DFT results

Q: What does GGA-PBEsol give for a neutral vacant C site (Va<sub>C</sub>) (site 2 of 3) in Ti<sub>6</sub>C<sub>5</sub>F (No. 12) (relative to the pure elements, supercell of 36 atoms)?
A: The defect formation enthalpy ΔH<sub>f</sub> is 1.93 eV.

Q: What does r²SCAN give for a (001)-oriented surface of Ta<sub>5</sub>NbMo<sub>6</sub> (No. 71) (film 6.8 angstroms in thickness)?
A: The γ<sub>surf</sub> is 3.01 J/m².

Task: estimate the r²SCAN result for cubic ZrV<sub>2</sub>O<sub>7</sub> (No. 205).
Answer: computed max. energy gap near E<sub>F</sub> 2.980 eV and computed HOMO-LUMO energy gap ΔE<sub>HL</sub> 2.980 eV
Measurements on it find an optical gap of 2.05 eV (ceramic, 298 K, UV-vis absorption).

Task: estimate the PBEsol+DMFT result for a (101)-oriented surface of GdFe<sub>2</sub>B<sub>2</sub> (No. 139) (film 13.4 angstroms in thickness).
Answer: largest local d moment surviving at long times in the paramagnet 1.106 μB, maximum instantaneous local moment of a d shell 1.957 μB and quasiparticle mass renormalization 2.090

Task: estimate the SOGGA result for SnRuBa₂O₆ (Fm-3m).
Answer: DOS within ~0.4 eV of E<sub>F</sub> 0.382 states/eV per atom, spin polarization near the Fermi level -70.52 % and maximum site-projected spin moment 1.400 μB

Q: What does r²SCAN give for ordered Hf<sub>0.5</sub>Ti<sub>1.5</sub>V<sub>3</sub>Mo<sub>2</sub> (No. 8)?
A: The mean separation ⟨d⟩ between titanium and its 14 closest neighbors is 2.871 Å and the mean separation ⟨d⟩ between hafnium and its 14 closest neighbors is 2.920 Å.

Task: estimate the ωB97X result for Cu-site Au (Au<sub>Cu</sub>) in stannite Cu<sub>2</sub>CdGeTe<sub>4</sub> (Au doping level: 25%).
Answer: computed HOMO-LUMO energy gap ΔE<sub>HL</sub> 4.451 eV

Task: estimate the r²SCAN result for Ag2TlInS4 (I-4).
Answer: E<sub>f</sub> -0.40 eV per atom

Task: estimate the SCAN result for NbWGe<sub>4</sub> (No. 12).
Answer: computed VBM–CBM gap 0.00 eV

Task: estimate the HSE result for a (10-10)-oriented surface of La<sub>3</sub>Rh<sub>2</sub>AgIn<sub>3</sub> (No. 189) (film 13.1 angstroms in thickness).
Answer: computed VBM–CBM gap 0.00 eV

Task: estimate the GGA-PBEsol result for a neutral Ag vacancy in ScZrIrAg (F-43m) (32-atom cell).
Answer: DOS within ~0.4 eV of E<sub>F</sub> 0.769 states/eV per atom

Task: estimate the r²SCAN result for a (110)-oriented surface of K<sub>2</sub>NiF<sub>6</sub> (No. 225) (film 5.7 angstroms in thickness).
Answer: valence band maximum below the vacuum level 8.54 eV

Task: estimate the HSE result for a neutral vacant Ge site (Va<sub>Ge</sub>) (site 3 of 3) in Ca<sub>2</sub>Cu<sub>3</sub>ZnGe<sub>4</sub> (No. 115) (relative to the pure elements, supercell of 30 atoms) (remark: doubtful: it includes the strain energy of another functional's geometry).
Answer: defect formation enthalpy ΔH<sub>f</sub> 1.72 eV

Q: What does PET-MAD-S 1.6 (machine-learned potential) give for Rh<sub>3</sub>Al (No. 139)?
A: The atomic volume is 13.6 A^3/atom.

Task: estimate the PET-MAD-S 1.6 (machine-learned potential) result for Al substituting for Ga (next to 1 Fe and 10 Ga) in MnFeGa12 (Amm2) (1 in 24) (remark: doubtful: the cells may differ in a second way, such as a distortion that only some of them made, so their differences needn't come from the stated change).
Answer: substitutional energy -0.29 eV

Task: estimate the r2SCAN+SOC result for IrRh<sub>2</sub>Al<sub>8</sub> (No. 1).
Answer: DOS within ~0.4 eV of E<sub>F</sub> 0.316 states/eV per atom